Computed values

| Crystal | Symmetry | Method | Remark | Energy of formation [eV per atom] |
|---|---|---|---|---|
| BiSrBS₄ | C2/m | PET-MAD-S 1.6+D3(BJ) (machine-learned potential) | - | -1.15 |
| Bi₂Sn₃Au₃Sb | P1 | HSE | doubtful: it includes the strain energy of another functional's geometry | 0.02 |
| PtLaSiGe | Amm2 | BEEF-vdW | doubtful: it includes the strain energy of another functional's geometry | -0.91 |
| Ru₃Cu₂O₈ | C2/m | GGA-PBEsol | doubtful | -0.86 |
| CaMgSn2P4O16 | C2/m | GGA-PBEsol | - | -2.37 |
| La₆CN₂ | P-1 | r²SCAN | doubtful: it includes the strain energy of another functional's geometry | -0.78 |
| Nb₃K₂RbO₉ | P3m1 | DFT-LDA | doubtful: it includes the strain energy of another functional's geometry | -2.91 |
| MoVN₂ | P-6m2 | r2SCAN+D3(BJ)-ATM | - | -0.94 |
| PbMg₄Ba₄Ge₃ | I4mm | GGA-PBEsol | - | -0.56 |
| Ga₃InAs₂Sb₂ | Cm | r²SCAN | - | -0.31 |
| Bi3Se3O | P63/m | r2SCAN+rVV10 | - | -0.53 |
| InNiRbCl₆ | P312 | MACE-MPA-0 (machine-learned potential) | - | -1.29 |
| Bi₂GaIn | I-42d | BEEF-vdW | doubtful: it includes the strain energy of another functional's geometry | 0.03 |
| Pt₃Pd₃Ge₈ | P2/m | SG4 | doubtful: it includes the strain energy of another functional's geometry | -0.39 |
| majindeite (Mo₃Mg₂O₈) | - | SCAN | doubtful: it includes the strain energy of another functional's geometry | -2.44 |
| Ac₂S₂Te | P-3m1 | PET-OMat-S (machine-learned potential) | - | -2.05 |